| formula | space group | system | theory | remark | result |
|---|---|---|---|---|---|
| α-cristobalite SiO2(101) surface with a single-silanol density of 4.9 nm⁻² | - | reaction O-VO(OiPr)2* → O-VO(OH)(OiPr)* + MeCH=CH2 (alkene elimination; following O-H* + VO(OiPr)3 → O-VO(OiPr)2* + iPrOH; the grafted V is bonded to one O of the surface), 1.63 nm² cell | HSE06-D3(BJ)//r2SCAN+rVV10 | not checked against measurements | E_a 1.90 eV; energy barrier of the reverse surface reaction, from adsorbed products 1.15 eV |
| clean wurtzite ZnO(10-10) slab | - | ordered monolayer of the thiol C7H8S (R-SH → RS* + H*, R = benzyl, H* on a surface anion) | BEEF-vdW on rev-vdW-DF2 geometries | this kind of calculation missed its lab check | energetically most favorable coverage on a per-molecule basis (out of 2.39, 2.98 and 3.98) 2.39 molecules/nm² |
| β-Si3N4(0001) with 6.0 Si-H and 6.0 NH per 100 Å² | - | etch step (*N)2(*NH)SiH + HCl(g) → (*N)2(*NH)SiCl + H2(g) (HCl replacing H), 1.50 nm² cell | transition-state theory on rev-vdW-DF2//r2SCAN+rVV10 | r2SCAN+rVV10 missed its lab check on barriers | base-10 logarithm of the reaction rate in s⁻¹ per unoccupied site, starting from the gaseous reactant at 1 Torr and 25 °C -16.3; base-10 logarithm of the reaction rate in s⁻¹ per unoccupied site, starting from the gaseous reactant at 1 Torr and 250 °C -8.1; base-10 logarithm of the reaction rate in s⁻¹ per unoccupied site, starting from the gaseous reactant at 1 Torr and 600 °C -3.6; base-10 logarithm of the first-order rate constant in s⁻¹ for reaction of the adsorbed reactant at 25 °C -11.9; base-10 logarithm of the first-order rate constant in s⁻¹ for reaction of the adsorbed reactant at 250 °C -1.5; base-10 logarithm of the first-order rate constant in s⁻¹ for reaction of the adsorbed reactant at 600 °C 4.0 |
| gas-phase dissociation NbF5(NHMe2) → NbF4(NHMe2) + F | - | - | B2GP-PLYP-D3(BJ)//ωB97X-D3(BJ) | not checked against measurements | BDE(0 K) 5.46 eV |
| ZrSi2 | Cmcm | point defect La_Zr, rich limits set by the pure elements or spontaneous vacancies, ignoring other compounds | r2SCAN meta-GGA | not checked against measurements | dissolution energy of La from bulk La (Zr-rich) 1.43 eV; dissolution energy of La from bulk La (Si-rich) -0.15 eV |
| pristine Ir(111) surface | - | reaction RuO4 → RuO3* + O* (dissociative adsorption), 1.02 nm² cell | RPBE//r2SCAN+rVV10 | not checked against measurements | adsorption energy prior to reaction, negative for binding -1.27 eV; reaction energy relative to the separated reactants -1.26 eV; E_rxn at the most stable site found (product vs. separated reactants) -1.82 eV |
| gas-phase ion-pair formation e⁻ + BMe3(thf) → BMe2(thf)⁺ + CH3⁻ + e⁻ | - | thf: tetrahydrofuran | CCSD(T)//ωB97X-D3(BJ) | not checked against measurements | thermodynamic threshold energy at 0 K 8.03 eV |
| ordered Hf0.5Zr0.5O2 | Pc | Sc_Hf-H_i associate, net spin 1 μB at charge +1 and 0 μB at charge 0, in a metastable form at charge +1 | HSE06 hybrid DFT | such values missed their lab check | effective mode energy in charge state +1, one-dimensional +1/0 configuration coordinate 32 meV; relaxation energy in charge state 0, from the equilibrium geometry of charge state +1 1.29 eV; Huang-Rhys parameter for charge state 0, from the relaxed geometry of charge state +1 32; effective mode energy in charge state 0, one-dimensional +1/0 configuration coordinate 35 meV; emission FWHM at 0 K for electron capture in charge state +1 0.56 eV |
| a-In-Ga-O (cation ratio In:Ga = 3:1) | - | O atom (bonded to 3 In and 1 Ga; 3.09 Å from the defect) at an O vacancy with one H 3.6 Å away (charge -1; as H on metal; the missing O was bonded to 3 In and 1 Ga; the metals nearest to the vacant site are Ga at 1.3 Å, In at 1.7 Å, In at 2.6 Å, In at 2.6 Å and In at 3.7 Å) | LAK on r2SCAN geometries | such values missed their lab check; a learned potential made the glass; metals trap two of the electrons, and in HSE06 such forms are almost never as stable as charge +1 | ¹⁷O quadrupole coupling constant (C_Q) -2.69 MHz |
| bilayer of BiTeCl (Te-Bi-Cl from the bottom) on BiTeCl (Cl-Bi-Te from the bottom) sliding from AcB CaB to AcB AbC stacking | - | sites lettered from the bottom, anions in capitals | DFT-LDA | the same calculation in r2SCAN+rVV10 missed its lab check | width of a shear stacking boundary according to the Frenkel-Kontorova model 2.34 nm |
| In-adatom-stabilized clean InN(000-1)-(2×2) surface | - | reaction H2(g) → H* + H* (dissociative adsorption; H goes to the N rest atom and H to the In adatom) at an adatom and the nearest rest atom (bare In and bare N), 1.30 nm² cell | r2SCAN+rVV10 | - | Bader charge of the reacting N atom at the transition state -1.39 e; Bader charge of the reacting In atom at the transition state 1.28 e |
| clean InP(110) with adsorbed MoF6 | - | coverage 0.68 per nm², intact | ωB97M-V//r2SCAN+rVV10 | the same calculation in r2SCAN+rVV10 missed its lab check | adsorption energy, negative when adsorption is favourable -1.06 eV |
| the gas-phase ligand exchange Ti(CH3)Cl3 + SiH2I2 → TiCl3I + SiH2ICH3 | - | - | ωB97X-D3(BJ) | - | internuclear separation of the reacting Ti–C bond in the first reactant 2.01 Å; Mayer bond order (MBO) of the reactive Ti–C bond in the first reactant 1.20; Ti Hirshfeld charge (first reactant) 0.45 e; length of the silicon–iodine bond that reacts in the second reactant 2.41 Å; BO_Mayer(Si–I) of the reacting bond in reactant 2 1.18; Si Hirshfeld charge (reactant 2) 0.24 e |
| Ti(CH3)Cl3 + AlH(CH3)2 → TiHCl3 + Al(CH3)3 ligand-exchange transition state in the gas phase | - | singlet path, step 1 of 2 | ωB97X-D3(BJ) | - | abs(ν_imag) 146 cm⁻¹; titanium–aluminum interatomic distance for the additional bond joining the reactants 2.75 Å; Mayer bond order of the extra titanium–aluminum bond connecting the two reactant fragments 0.28; chlorine–aluminum interatomic distance for the additional bond joining the reactants 2.78 Å; Mayer bond order of the extra chlorine–aluminum bond connecting the two reactant fragments 0.20; Hirshfeld group charge Q of the atoms originating from the first reactant -0.09 e |
| wurtzite AlN | P63mc | Sc_Al-Zr_Al associate, in its lowest form at each charge | HSE06 hybrid DFT | its two charges lie on unlike sites or axes; not checked against measurements | (+1/0) charge transition level above the VBM at -1.5% hydrostatic volume change 4.374 eV; (+1/0) charge transition level above the VBM at +1.5% hydrostatic volume change 4.297 eV; (+1/0) charge transition level above the VBM at -2% biaxial strain in the (001) plane 4.419 eV; (+1/0) charge transition level above the VBM at +2% biaxial strain in the (001) plane 4.213 eV; defect level E(+1/0) − E_v in the most stable orientation, uniaxially stressed along [100] to -1% strain 4.336 eV; defect level E(+1/0) − E_v in the most stable orientation, uniaxially stressed along [100] to +1% strain 4.300 eV |
| SiO2/4H-SiC (polar faces) | - | Si atom (bonded to 3 C at 1.85 to 1.88 Å and 1 P at 2.18 Å; bonded to the added P; 1.4 Å into the 4H-SiC from the interface at the C face (000-1) of 4H-SiC) at a C dangling bond (backed by three Si) with P in place of the C (charge 0; 0.3 Å into the 4H-SiC from the interface at the C face (000-1) of 4H-SiC) in a stack | HSE06 ΔSCF | atoms' shifts narrowly missed their lab check; one small model of the interface; the frozen core made Si's shifts 12% too large in test molecules | Si 2p XPS chemical shift from the mean binding energy in the defect-free 4H-SiC interior -0.06 eV |